Calculations on hexagonal V₆Ge₂P (space group P-62m, No. 189) with r²SCAN yield an electron occupation of the 3d subshell per vanadium atom of 4.0, a normalized first moment of the occupied V 3d projected density of states about EF of -1.80 eV, an electron occupation of the 4s subshell per germanium atom of 1.4, a normalized first moment of the occupied Ge 4s projected density of states about EF of -9.57 eV, an electron occupation of the 4p subshell per germanium atom of 3.2 and a normalized first moment of the occupied Ge 4p projected density of states about EF of -3.61 eV.

With r²SCAN, we obtain for tetragonal TiZr₂Si₂ (space group P4/mbm, No. 127) an electron occupation of the 4d subshell per zirconium atom of 3.2, a normalized first moment of the occupied Zr 4d projected density of states about EF of -2.06 eV, an electron occupation of the 3d subshell per titanium atom of 2.8, a normalized first moment of the occupied Ti 3d projected density of states about EF of -1.16 eV, an electron occupation of the 3p subshell per silicon atom of 3.0 and a normalized first moment of the occupied Si 3p projected density of states about EF of -3.08 eV.

With r²SCAN, we obtain for monoclinic GaZn₃Rh₂Ca₂ (space group Cm, No. 8) an electron occupation of the 4d subshell per rhodium atom of 8.8, a normalized first moment of the occupied Rh 4d projected density of states about EF of -2.26 eV, an electron occupation of the 3d subshell per zinc atom of 10, a normalized first moment of the occupied Zn 3d projected density of states about EF of -7.27 eV, an electron occupation of the 4s subshell per gallium atom of 1.5 and a normalized first moment of the occupied Ga 4s projected density of states about EF of -6.56 eV.

Calculations on tetragonal Bi₄Ag₃CaBa₂ (space group P-4m2, No. 115) with r2SCAN+rVV10 yield an electron occupation of the 5p subshell per barium atom of 6.0, a normalized first moment of the occupied Ba 5p projected density of states about EF of -14.29 eV, an electron occupation of the 4d subshell per silver atom of 9.9, a normalized first moment of the occupied Ag 4d projected density of states about EF of -4.93 eV, an electron occupation of the 6s subshell per bismuth atom of 1.8 and a normalized first moment of the occupied Bi 6s projected density of states about EF of -10.97 eV.

Calculations on tetragonal Cr₂Sr₂O₅N (space group P4/mmm, No. 123) with r2SCAN+U yield an electron occupation of the 3d subshell per chromium atom of 4.1, a normalized first moment of the occupied Cr 3d projected density of states about EF of -3.46 eV, an electron occupation of the 2p subshell per oxygen atom of 5.0, a normalized first moment of the occupied O 2p projected density of states about EF of -2.80 eV, an electron occupation of the 2p subshell per nitrogen atom of 3.8 and a normalized first moment of the occupied N 2p projected density of states about EF of -3.49 eV.

Calculations on hexagonal YF₃ (yttrium fluoride) (space group P6₃cm, No. 185) with r²SCAN yield an electron occupation of the 4d subshell per yttrium atom of 0.9, an Y 4d-band center vs. VBM (occupied states) of -2.60 eV, an electron occupation of the 2p subshell per fluorine atom of 5.6 and a F 2p-band center vs. VBM (occupied states) of -1.70 eV.

With r²SCAN, we obtain for orthorhombic InZr₂B₂ (space group Cmmm, No. 65) an electron occupation of the 4d subshell per zirconium atom of 3.0, a normalized first moment of the occupied Zr 4d projected density of states about EF of -2.59 eV, an electron occupation of the 5s subshell per indium atom of 1.1, a normalized first moment of the occupied In 5s projected density of states about EF of -6.37 eV, an electron occupation of the 5p subshell per indium atom of 2.2 and a normalized first moment of the occupied In 5p projected density of states about EF of -2.90 eV.

With r²SCAN, we obtain for cubic CoCrTaTi (space group F-43m, No. 216) an electron occupation of the 3d subshell per cobalt atom of 7.8 and a normalized first moment of the occupied Co 3d projected density of states about EF of -2.51 eV.